We ran HLE16 on cubic Li9NS3 [Pm-3m, no. 221] and found that its median energy of the optical transitions is 7.982 eV.
We ran HSE06+BSE on tetragonal SbGaO2Se [P4mm, no. 99] ((001) plane strained biaxially by +1.5%, remaining dimensions unchanged) and found that its median energy of the optical transitions is 4.538 eV.